First-principles data

Formula & Symmetry & Case & Theory & Result \\
\hline
Mg3HfNi8Ga4 & Pm-3m & - & DFT-r2SCAN & magnetic moment 0.00 μB per atom \\
tetragonal Pd$_5$Ti$_3$ & No. 123 & - & DFT-r2SCAN & volume 15.4 Å³ per atom \\
Li2Zr3N4 & R-3m & - & phonons alone in r²SCAN, at 300 K & mean free path of electrons at 300 K in r2SCAN 2.0 nm \\
tetragonal Zn$_2$BePd$_3$ & No. 123 & - & DFT-PBEsol & magnetic moment 0.00 μB per atom \\
rhombohedral Ni$_5$Co$_5$TiZr$_4$Sc$_5$As$_{10}$ & No. 160 & - & DFT-r2SCAN & shear modulus 81 GPa; Young's modulus 204 GPa \\
orthorhombic NbMgLi$_2$O$_2$F$_3$ & No. 44 & temperature: 300 & Boltzmann equation in PET-MAD, on a structure that the potential relaxed and DFT didn't & mean lattice thermal conductivity at 300 K by the Boltzmann equation in a learned potential 4.50 W/(m K); mean lattice thermal conductivity with one isotope of each element at 300 K by the Boltzmann equation in a learned potential 4.53 W/(m K); mean width of the phonons, as a share of their frequency, at 300 K by the Boltzmann equation in a learned potential 3.23 %; share of the lattice thermal conductivity that is tunnelling between modes at 300 K by the Boltzmann equation in a learned potential 13.74 %; share of the heat-carrying phonons' scattering that is by four-phonon collisions at 300 K by the Boltzmann equation in a learned potential 18.2 %; free path beyond which half of the heat is carried at 300 K by the Boltzmann equation in a learned potential 7.3 nm \\
monoclinic Ga$_2$Ag$_2$Te$_3$Se & No. 5 & - & perturbation theory (r²SCAN) & electronic permittivity, as AMSET was given it 9.4 \\
orthorhombic LuFrO$_2$ & No. 61 & - & r²SCAN+rVV10 & magnetic moment 0.00 μB per atom \\
DyNiB4 & Pbam & - & DFT-r2SCAN & highest vibration at Γ, without the longitudinal shift 923 cm⁻¹; lowest optical vibration 90 cm⁻¹; root-mean-square frequency of the vibrations 510 cm⁻¹ \\
rhombohedral Ca$_2$Na$_5$N & No. 166 & - & DFT-r2SCAN & shear modulus 7 GPa; Young's modulus 17 GPa \\
LiGaTi2O6 & R3 & - & DFT-r2SCAN & volume 9.9 Å³ per atom \\
orthorhombic FeNi$_2$O$_4$ & No. 65 & - & DFT-r2SCAN & volume 9.9 Å³ per atom \\